Calculated properties

amorphous InGaZnO4 (cooled at 270 K/ps), Ga atom (bonded to 5 O; 2.44 Å from the defect) at interstitial H (charge +1; as a hydroxyl; nearest metals Ga at 2.4 Å, Zn at 2.5 Å, Zn at 2.6 Å, In at 2.9 Å and Zn at 2.9 Å) | HSE06 on r²SCAN geometries (remark: such values missed their lab check; a learned potential made the glass; includes a lasting rearrangement of the glass) | ⁷¹Ga QCC (C_Q) 23.0 MHz